orthorhombic PbCd<sub>4</sub>Se<sub>5</sub> (lead cadmium selenide) (Imm2), [100], [010] shear strain component = +5.4% by HSE => ⟨d<sub>NN</sub>⟩ 2.686 angstrom, distance from cadmium to the closest atom in its first coordination shell 2.651 angstrom, d<sub>max</sub> from Cd to its first coordination shell 2.715 angstrom
tetragonal LiAlS<sub>2</sub> (lithium aluminum sulfide) (P-4m2) by r²SCANh => theoretical smallest valence-to-conduction band gap at the same k-point 4.450 eV
trigonal CdZn<sub>5</sub>S<sub>4</sub>Se<sub>2</sub> (P3m1), under an applied pressure of 1 GPa by PET-OMat-S (machine-learned potential) => atomic volume 22 Å^3/atom
monoclinic B<sub>2</sub>Si<sub>3</sub>GeP<sub>2</sub> (C2) by r²SCAN => theoretical band gap E<sub>g</sub> 0.6 eV